transition-state theory on HSE06-D3(BJ)//r²SCAN+rVV10 predicts that the reaction PH3(g) → PH2* + H* (dissociative adsorption) at the two atoms of the upper terrace's last dimer (bare Si and bare Si) on otherwise H-terminated Si(001)-(2×1) with rebonded SB steps (4.73 nm² slab cell) (remark: r2SCAN+rVV10 missed its lab check on barriers) has a base-10 logarithm of the rate constant (s⁻¹) at 1000 °C, with the adsorbed state as the initial state of 10.6.